When NbW3SSe7 (space group P3m1) (+2% uniaxial strain along [1-100]) is calculated with PBE+D3(BJ), the lattice parameter a is 3.343 angstrom, the lattice parameter c is 25.19 angstrom, the D_calc is 8.477 g/cm^3, the mean distance to the closest neighbouring atom is 2.529 angstrom, the shortest W–neighbor distance in the first coordination shell is 2.430 angstrom and the maximum first-shell bond length around tungsten is 2.564 angstrom.
We ran PBE on SnC₆ (space group P6/mmm) and found that its lattice parameter a is 4.247 angstrom, its lattice parameter c is 7.723 angstrom, its D_calc is 2.626 g/cm^3 and its mean distance to the closest neighbouring atom is 1.801 angstrom.
In the lab, unstrained RuGe (FeSi type, P213) shows a = 4.846 Å (x-ray diffraction). When B20 RuGe (space group P213) (+2% biaxial strain in the (111) plane) is calculated with PBE, the lattice parameter a is 4.935 angstrom, the D_calc is 9.603 g/cm^3, the mean distance to the closest neighbouring atom is 2.480 angstrom, the shortest Ru–neighbor distance in the first coordination shell is 2.450 angstrom, the maximum first-shell bond length around ruthenium is 3.054 angstrom and the lattice strain perpendicular to the (111) planes is -1.138 %.
When In₄CdAs₄S (space group R3m) is calculated with PBE, the lattice parameter a is 4.349 angstrom, the lattice parameter c is 53.08 angstrom, the D_calc is 5.177 g/cm^3 and the mean distance to the closest neighbouring atom is 2.633 angstrom.
When Ta₃HfSi₄ (space group Pmmm) (20 GPa) is calculated with PBEsol, the lattice parameter a is 3.504 angstrom, the unit-cell edge length b is 4.442 angstrom, the lattice parameter c is 7.363 angstrom, the D_calc is 12.08 g/cm^3, the mean distance to the closest neighbouring atom is 2.535 angstrom and the shortest Hf–neighbor distance in the first coordination shell is 2.559 angstrom.
We ran PBE+U on MnCu₆O₈ (space group Fm3̄m) and found that its lattice parameter a is 9.179 angstrom.
We ran PBE on Sr2HfSnO6 (space group P4/m) and found that its lattice parameter a is 5.764 angstrom, its lattice parameter c is 4.179 angstrom, its D_calc is 6.799 g/cm^3, its mean distance to the closest neighbouring atom is 2.192 angstrom, its shortest Sn–neighbor distance in the first coordination shell is 2.069 angstrom and its maximum first-shell bond length around tin is 2.089 angstrom.
We ran PBE on ordered Cd₀.₅Zn₀.₅Se₀.₅Te₀.₅ (space group P3m1) (+0.75% (112̄0) biaxial strain) and found that its lattice parameter a is 4.379 angstrom, its lattice parameter c is 7.204 angstrom, its D_calc is 5.373 g/cm^3, its mean distance to the closest neighbouring atom is 2.589 angstrom, its shortest Zn–neighbor distance in the first coordination shell is 2.496 angstrom and its maximum first-shell bond length around zinc is 2.684 angstrom.